{"compound": "zinc blende AlN co-doped with 16.7% B and 16.7% Y on the cation sites", "system": "zero external stress, random alloy modelled by one Al₃₂B₈Y₈N₄₈ SQS", "method": "r²SCAN+rVV10", "effective coordination number of Al": 3.9, "mean bond length of Al [Å]": 1.899, "effective coordination number of Y": 4.2, "mean bond length of Y [Å]": 2.241, "effective coordination number of B": 3.2, "mean bond length of B [Å]": 1.539}
{"compound": "boron-doped wurtzite AlN (4.17% of cation sites)", "system": "film orientation (0001), -3% biaxial strain, Al₄₆B₂N₄₈ simulation cell, one quasi-random structure", "method": "r²SCAN+rVV10", "effective coordination number of Al": 4.0, "mean bond length of Al [Å]": 1.857, "effective coordination number of B": 4.0, "mean bond length of B [Å]": 1.638, "effective coordination number of N": 3.9, "mean bond length of N [Å]": 1.841}
{"compound": "Al-doped tetragonal (P42/nmc) ZrO₂ with Al on 6.25% of cation sites and compensating vacancies on 1.56% of O sites", "system": "-3% biaxial strain relative to the polar phase's (001) plane, lowest-energy orientation for this phase, one Zr₃₀Al₂O₆₃ SQS cell", "method": "r²SCAN+rVV10", "effective coordination number of Al": 4.0, "mean bond length of Al [Å]": 1.803, "effective coordination number of Zr": 6.4, "mean bond length of Zr [Å]": 2.127, "effective coordination number of O": 3.1, "mean bond length of O [Å]": 2.099}
{"compound": "tetragonal (P42/nmc) HfO2 with Al on 6.25% of the cation sites and compensating vacancies on 1.56% of the O sites", "system": "clamped to the polar phase's (111) plane at +3% biaxial strain, in its own lowest orientation, one quasi-random Hf30Al2O63 cell", "method": "r²SCAN+rVV10", "remark": "the tetragonal cell is distorted, and is tetragonal only on average", "effective coordination number of Al": 4.6, "mean bond length of Al [Å]": 1.859, "effective coordination number of Hf": 6.3, "mean bond length of Hf [Å]": 2.121, "effective coordination number of O": 3.1, "mean bond length of O [Å]": 2.100}
{"compound": "sphalerite-type AlN with Y occupying 16.7% of the cation sublattice", "system": "zero external stress, random alloy modelled by one Al₄₀Y₈N₄₈ SQS", "method": "r²SCAN+rVV10", "effective coordination number of Al": 4.0, "mean bond length of Al [Å]": 1.909, "effective coordination number of Y": 4.0, "mean bond length of Y [Å]": 2.202, "effective coordination number of N": 3.7, "mean bond length of N [Å]": 1.926}
{"compound": "Al-doped tetragonal (P42/nmc) HfO₂ with Al on 6.25% of cation sites and compensating vacancies on 1.56% of O sites", "system": "zero external stress, random alloy modelled by one Hf₃₀Al₂O₆₃ SQS", "method": "r²SCAN+rVV10", "remark": "the tetragonal cell is distorted, and is tetragonal only on average", "effective coordination number of Al": 4.0, "mean bond length of Al [Å]": 1.797, "effective coordination number of Hf": 6.6, "mean bond length of Hf [Å]": 2.128, "effective coordination number of O": 3.2, "mean bond length of O [Å]": 2.101}
{"compound": "AlN (wurtzite), Zn content 16.7% and Si content 16.7% of cation sites", "system": "film orientation (0001), +3% biaxial strain, Al₃₂Zn₈Si₈N₄₈ simulation cell, one quasi-random structure", "method": "r²SCAN+rVV10", "effective coordination number of Al": 3.9, "mean bond length of Al [Å]": 1.908, "effective coordination number of Zn": 3.8, "mean bond length of Zn [Å]": 2.040, "effective coordination number of Si": 3.9, "mean bond length of Si [Å]": 1.786}
{"compound": "tetragonal (P42/nmc) Hf0.5Zr0.5O2 with Al on 6.25% of the cation sites, Si on 3.12% of the cation sites and compensating vacancies on 1.56% of the O sites", "system": "stress-free, one quasi-random Zr15Hf14Al2SiO63 cell", "method": "r²SCAN+rVV10", "remark": "the tetragonal cell is distorted, and is tetragonal only on average", "effective coordination number of Al": 4.8, "mean bond length of Al [Å]": 1.863, "effective coordination number of Hf": 6.4, "mean bond length of Hf [Å]": 2.122, "effective coordination number of Zr": 6.5, "mean bond length of Zr [Å]": 2.141}